Q: What does PET-OMAD-S+D3(BJ) (machine-learned potential) give for SnCs2Cl2I2 in I4/mmm?
A: The elastic modulus C44 is 0.83 GPa, the ν_VRH is 0.364, the longitudinal wave velocity of the polycrystalline aggregate is 2.419 km s⁻¹, the transverse sound velocity vt of the polycrystalline aggregate is 1.119 km s⁻¹ and the θD^el is 110.9 K.

Q: What does r2SCAN meta-GGA give for MgCrF6 (magnesium chromium fluoride) in R-3?
A: The largest on-site spin moment is 1.728 μB.

Task: estimate the r2SCAN meta-GGA result for TiHfGe2O8 in I-4.
Answer: lowest zone-center optical phonon frequency (negative if imaginary) 150.7 cm⁻¹, directionally averaged lattice thermal conductivity κL at 300 K 6.068 W m⁻¹ K⁻¹, κph(300 K) perpendicular to the c axis 7.070 W m⁻¹ K⁻¹, lattice thermal conductivity parallel to c (300 K) 4.062 W m⁻¹ K⁻¹ and average κL at 300 K (isotopically pure) 6.106 W m⁻¹ K⁻¹

Task: estimate the r2SCAN meta-GGA result for ordered Ta1.5Nb1.5C2 in Amm2.
Answer: average distance from Ta to its 4 nearest neighbors 2.379 Å

Task: estimate the optB86b-vdW result for In2Se (indium selenide) in P-3m1 (-1.5% biaxial strain in the (11-20) plane, other dimensions held).
Answer: N(E) within ~0.2 eV of EF 0.303 states/eV per atom, average vF 8.444 10⁵ m/s, strain energy 3.175 meV atom⁻¹ and avg. in-plane stress (+ = tension) -1.232 GPa

Q: What does r2SCAN meta-GGA give for TiTe2 (titanium telluride) in P6_3mc (+4.5% biaxial strain in the (0001) plane)?
A: The N(E) within ~0.2 eV of EF is 0.495 states/eV per atom.

Task: estimate the r2SCAN+SOC result for Ca6InGaO2 in Fm-3m (at 2 GPa).
Answer: N(E) within ~0.2 eV of EF 0.659 states/eV per atom

Task: estimate the GGA-PBEsol result for Nb6C2ON3 in Cm (-2.4% biaxial strain in the (001) plane).
Answer: volume per atom 11 Å3/atom